Computed values

CPdTi3 (Imma, No. 74)
functional: r²SCAN
bare conduction-electron plasma energy Ep: 2.72 eV
minimum unscreened plasma energy over polarizations: 2.48 eV
lowest plasmon energy ħω_pl: 13.44 eV
solar absorptivity of the opaque material: 48 %
T_vis of a 10 nm film: 27 %
hyperbolic bandwidth: 0.00 eV

Cu2PdSc4Zn (R-3m, No. 166)
functional: r²SCAN
bare conduction-electron plasma energy Ep: 4.55 eV
minimum unscreened plasma energy over polarizations: 4.18 eV
lowest plasmon energy ħω_pl: 13.25 eV
plasmonic figure of merit −ε′/ε″ at 633 nm: 0.28
solar absorptivity of the opaque material: 41 %
T_vis of a 10 nm film: 47 %

Ca2Cu3Mg (R-3m, No. 166)
functional: r²SCAN
bare conduction-electron plasma energy Ep: 5.30 eV
minimum unscreened plasma energy over polarizations: 5.24 eV
lowest plasmon energy ħω_pl: 10.62 eV
plasmonic figure of merit −ε′/ε″ at 633 nm: 2.4
solar absorptivity of the opaque material: 22 %
T_vis of a 10 nm film: 53 %

Ir2Y3Zn (P4/mmm, No. 123)
functional: r²SCAN
bare conduction-electron plasma energy Ep: 4.85 eV
minimum unscreened plasma energy over polarizations: 3.73 eV
lowest plasmon energy ħω_pl: 12.68 eV
plasmonic figure of merit −ε′/ε″ at 633 nm: 0.52
solar absorptivity of the opaque material: 40 %
T_vis of a 10 nm film: 40 %

SrMg2Zn2Sn2 (R-3m)
functional: r²SCAN
bare conduction-electron plasma energy Ep: 3.37 eV
minimum unscreened plasma energy over polarizations: 2.54 eV
lowest plasmon energy ħω_pl: 11.71 eV
onset of interband transitions: 0.38 eV
solar absorptivity of the opaque material: 43 %
T_vis of a 10 nm film: 13 %

AlGe3Hf2 (Amm2, No. 38)
functional: r²SCAN
bare conduction-electron plasma energy Ep: 3.83 eV
minimum unscreened plasma energy over polarizations: 2.94 eV
lowest plasmon energy ħω_pl: 18.22 eV
solar absorptivity of the opaque material: 45 %
T_vis of a 10 nm film: 18 %
hyperbolic bandwidth: 0.00 eV

Cu3Ga4PtSr2 (P-4m2, No. 115)
functional: r²SCAN
bare conduction-electron plasma energy Ep: 5.32 eV
minimum unscreened plasma energy over polarizations: 3.68 eV
lowest plasmon energy ħω_pl: 12.80 eV
plasmonic figure of merit −ε′/ε″ at 633 nm: 1.2
solar absorptivity of the opaque material: 28 %
T_vis of a 10 nm film: 35 %

Ag3Zn2 (C2/m, No. 12)
functional: r²SCAN
bare conduction-electron plasma energy Ep: 8.72 eV
minimum unscreened plasma energy over polarizations: 7.89 eV
plasmonic figure of merit −ε′/ε″ at 633 nm: 3.0
solar absorptivity of the opaque material: 17 %
T_vis of a 10 nm film: 39 %
hyperbolic bandwidth: 0.00 eV

Y3Ag4Zn2 (Amm2)
functional: r²SCAN
bare conduction-electron plasma energy Ep: 4.18 eV
minimum unscreened plasma energy over polarizations: 3.49 eV
lowest plasmon energy ħω_pl: 11.62 eV
plasmonic figure of merit −ε′/ε″ at 633 nm: 0.02
solar absorptivity of the opaque material: 36 %
T_vis of a 10 nm film: 26 %

Bi2GeLa7N2 (I4/mmm, No. 139)
functional: r2SCAN+rVV10
bare conduction-electron plasma energy Ep: 3.17 eV
minimum unscreened plasma energy over polarizations: 1.59 eV
lowest plasmon energy ħω_pl: 11.30 eV
solar absorptivity of the opaque material: 55 %
T_vis of a 10 nm film: 38 %
hyperbolic bandwidth: 0.00 eV

La3Ga4Si2 (C2/m)
functional: r²SCAN
bare conduction-electron plasma energy Ep: 3.35 eV
minimum unscreened plasma energy over polarizations: 2.71 eV
lowest plasmon energy ħω_pl: 13.71 eV
plasmonic figure of merit −ε′/ε″ at 633 nm: 0.13
solar absorptivity of the opaque material: 48 %
T_vis of a 10 nm film: 31 %

Sr2Pd4InSn (P-3m1)
functional: r²SCAN
bare conduction-electron plasma energy Ep: 5.71 eV
minimum unscreened plasma energy over polarizations: 2.70 eV
lowest plasmon energy ħω_pl: 10.16 eV
plasmonic figure of merit −ε′/ε″ at 633 nm: 0.51
solar absorptivity of the opaque material: 36 %
T_vis of a 10 nm film: 50 %

CeNi9Si2 (I4_1/amd, No. 141)
functional: r²SCAN
bare conduction-electron plasma energy Ep: 2.76 eV
minimum unscreened plasma energy over polarizations: 1.87 eV
lowest plasmon energy ħω_pl: 15.80 eV
plasmonic figure of merit −ε′/ε″ at 633 nm: 0.44
solar absorptivity of the opaque material: 32 %
T_vis of a 10 nm film: 19 %

AlSSe2Y4 (P2/m, No. 10)
functional: r²SCAN
bare conduction-electron plasma energy Ep: 3.48 eV
minimum unscreened plasma energy over polarizations: 3.15 eV
lowest plasmon energy ħω_pl: 14.23 eV
plasmonic figure of merit −ε′/ε″ at 633 nm: 0.02
solar absorptivity of the opaque material: 54 %
T_vis of a 10 nm film: 47 %

Au4CuSr2Zn3 (P-4m2, No. 115)
functional: r²SCAN
bare conduction-electron plasma energy Ep: 5.39 eV
minimum unscreened plasma energy over polarizations: 4.24 eV
lowest plasmon energy ħω_pl: 8.41 eV
plasmonic figure of merit −ε′/ε″ at 633 nm: 0.91
solar absorptivity of the opaque material: 27 %
T_vis of a 10 nm film: 30 %

C2GeHf4Zn (P-6m2, No. 187)
functional: r²SCAN
bare conduction-electron plasma energy Ep: 3.74 eV
minimum unscreened plasma energy over polarizations: 1.33 eV
lowest plasmon energy ħω_pl: 18.27 eV
solar absorptivity of the opaque material: 44 %
T_vis of a 10 nm film: 29 %
hyperbolic bandwidth: 0.00 eV